Computed values

- Ag3Cu3SnSb [Pmm2]: revTPSS near-Fermi-level density of states (DOS, window half-width ≈ 0.2 eV) 0.215 states/eV per atom